Simulation summary

SiH2(NHtBu)2 adsorbed on bare Ge(100), with buckled dimers (p(2×2)), associative (non-dissociative) adsorption at 0.39 nm⁻² by r2SCAN+rVV10 -> shortest N-Ge bond length between adsorbate and surface 2.18 Å, largest Si-N bond length change upon adsorption 0.110 Å, largest C-N bond length change upon adsorption 0.066 Å, largest Si-H bond length change upon adsorption -0.016 Å